Crystal & System & Functional & Remark & Result \\
\hline
amorphous SiO2 with a surface OH density of 4.1 nm⁻² & Si atom (in C4H11OSi; bonded to O and 2 C, and to O of the surface) of the adsorbed product of the step O-H* + SiMe3(OEt) → O-SiMe2(OEt)* + CH4, θ = 0.69 nm⁻² & HSE06 ΔSCF on r2SCAN+rVV10 geometries & not checked against measurements; one small patch, and a learned potential made the glass; the surface is metastable, as it has a lower form; the product may have lower forms & core-level Si 2p3/2 binding-energy shift (relative to Si bonded to O and 3 C in gaseous SiMe3(OEt)) 1.04 eV \\
hydroxylated (0001) surface of α-Al2O3 with a bridging OH density of 15.3 nm⁻² & Si atom (in H2ISi; bonded to 2 H and I, and to O of the surface) of the adsorbed product of the step O-H* + SiH2I2 → O-SiH2I* + HI, θ = 0.73 nm⁻² & r2SCAN ΔSCF on r2SCAN+rVV10 geometries & not checked against measurements; the product may have lower forms & Si 2p3/2 core-level shift (CLS) referenced to Si with 2 H and 2 I neighbors in the free SiH2I2 molecule -2.15 eV; initial-state effect on the Si 2p3/2 XPS shift from Si bound to 2 H and 2 I in the free SiH2I2 molecule -1.60 eV; Si 2p3/2 final-state shift with respect to Si bonded to 2 H and 2 I in the free SiH2I2 molecule -0.55 eV \\
bare Si(100) in the p(2×2) buckled-dimer reconstruction & Si atom (in SiH3; bonded to 3 H, and to Si of the surface) of reacted SiH3(NMe2) (split into SiH3 (on Si) and C2H6N (on Si)), θ = 0.85 nm⁻² & r2SCAN ΔSCF on r2SCAN+rVV10 geometries & not checked against measurements; other products may be lower & core-level Si 2p3/2 binding-energy shift (relative to Si bonded to 3 H and N in gaseous SiH3(NMe2)) -1.73 eV; initial-state part of the Si 2p3/2 shift (relative to Si bonded to 3 H and N in gaseous SiH3(NMe2)) 0.54 eV; final-state (screening) part of the Si 2p3/2 shift (relative to Si bonded to 3 H and N in gaseous SiH3(NMe2)) -2.27 eV \\
clean RuAl(110) surface & Si atom (in CH3Si; bonded to C, and to 2 Ru and Al of the surface) of reacted SiMeCl3 (split into CH3Si (on Al and Ru) and 3 × Cl (on Al and Ru)), θ = 1.00 nm⁻² & RPBE ΔSCF on r2SCAN+rVV10 geometries & not checked against measurements; other products may be lower & core-level Si 2p3/2 binding-energy shift (relative to Si bonded to C and 3 Cl in gaseous SiMeCl3, after adding the adsorbate-free surface's work function) -4.87 eV \\
amorphous InGaZnO4 with a surface OH density of 6.9 nm⁻² & Si atom (in a molecule with no bond to the surface; bonded to N and 3 C; one of 2 alike) of intact adsorbed SiMe3(NHSiMe3), θ = 0.86 nm⁻² & r2SCAN ΔSCF on r2SCAN+rVV10 geometries & not checked against measurements; one small patch, and a learned potential made the glass; the surface is metastable, as it has a lower form & core-level Si 2p3/2 binding-energy shift (relative to Si bonded to N and 3 C in gaseous SiMe3(NHSiMe3)) -0.44 eV; initial-state part of the Si 2p3/2 shift (relative to Si bonded to N and 3 C in gaseous SiMe3(NHSiMe3)) 0.46 eV; final-state (screening) part of the Si 2p3/2 shift (relative to Si bonded to N and 3 C in gaseous SiMe3(NHSiMe3)) -0.90 eV \\
bare NiSi (010) substrate (Pnma axes, b < a, c) & Si atom (in SiH2; bonded to 2 H, and to 2 Si and Ni of the surface) of reacted SiH3 (split into SiH2 (on Ni and Si) and H (on Si)), θ = 0.89 nm⁻² & RPBE ΔSCF on r2SCAN+rVV10 geometries & not checked against measurements; the thin slab distorts; the surface is metastable, as it has a lower form; other products may be lower & ΔBE(Si 2p3/2) vs. Si bonded to 4 H in gas-phase SiH4, after adding the work function Φ of the adsorbate-free surface -3.06 eV \\
amorphous HfO2 with 6.7 OH per nm² & Si atom (in C3H9Si; bonded to 3 C, and to O of the surface) of the adsorbed product of the step O-H* + SiMe3(NMe2) → O-SiMe3* + HNMe2, coverage 0.84 per nm² & PBEsol ΔSCF on r2SCAN+rVV10 geometries & not checked against measurements; one small patch, and a learned potential made the glass; the product may have lower forms & Si 2p3/2 CLS (reference: Si bonded to N and 3 C in SiMe3(NMe2) vapor) -0.77 eV \\
adsorbate-free Ru(0001) & Si atom (in C3H9Si; bonded to 3 C, and to Ru of the surface) of the adsorbed product of the step SiMe3(NMe2) → SiMe3* + NMe2*, θ = 0.99 nm⁻² & PBEsol ΔSCF on r2SCAN+rVV10 geometries & not checked against measurements; the product may have lower forms & core-level Si 2p3/2 binding-energy shift (relative to Si bonded to N and 3 C in gaseous SiMe3(NMe2), after adding the adsorbate-free surface's work function) -1.58 eV \\